Simulation summary

(111̄)-oriented Zn₂Si₂As₃P surface (No. 5), ZnAs-terminated, with SiAs beneath, from the bulk band edges / HSE06 / valence band maximum below the vacuum level: 5.47 eV